DFT results

Q: What does WC give for the (10-10) surface of TaMo3N4 [P-3m1] (12.3 Å film) (remark: doubtful: it includes the strain energy of another functional's geometry)?
A: The E_surf is 2.45 J/m2.

Task: estimate the MACE-MPA-0+D3(BJ) (machine-learned potential) result for RbNiCl3 [P63/mmc] (remark: not the ground state).
Answer: C44 5.45 GPa and Poisson's ratio from the Hill-averaged bulk and shear moduli 0.301

Q: What does DFT-PBE give for a sheet of monoclinic ZrSnN2Cl2 [C2/m, no. 12] (1L nanosheet)?
A: The computed smallest direct gap is 1.641 eV.

Task: estimate the DFT-PBE result for a (010) slab of MnP-type NiGe (slab thickness = 6.8 Å).
Answer: electronic density of states near the Fermi level (within about 0.2 eV) 0.452 states/eV per atom